Task: estimate the PBEsol result for the (11-20) surface of InAl4P3Sb2 in R3m (6.2 Å film).
Answer: ionisation energy 5.18 eV

Q: What does r²SCAN+rVV10 give for a nanosheet of MoPt2Se8V in P2, no. 3 (number of layers: 1) (remark: doubtful)?
A: The ionisation energy is 5.17 eV.

Q: What does r²SCAN+D3(BJ) give for a nanosheet of Mo2SSeTe2 (remark: doubtful)?
A: The ionisation energy is 5.33 eV.

Task: estimate the r2SCAN result for the (11-20) surface of Cd3HgTe4 in P3m1 (9.2 Å film).
Answer: ionisation energy 5.56 eV

Q: What does HISS give for OSiY (11-20) in R-3m, no. 166 (7.5 Å thick)?
A: The ionisation energy is 3.87 eV.

Q: What does HSE06 give for Ag2Ba2CoO2Se2 (100) in I4/mmm, no. 139 (4.0 Å thick)?
A: The ionisation energy is 2.62 eV.

Q: What does r2SCAN give for aluminum oxide (001) in P21/c, no. 14 (5.0 Å thick)?
A: The ionisation energy is 7.20 eV.

Q: What does PBEsol give for the (100) surface of Rb2CuAuCl6 in I4/mmm (14.0 Å film)?
A: The ionisation energy is 5.98 eV.